| Crystal | Symmetry | Functional | Calculated E_g (direct) [eV] |
|---|---|---|---|
| ZnCd3Te3S | Cm, No. 8 | MS1 | 1.008 |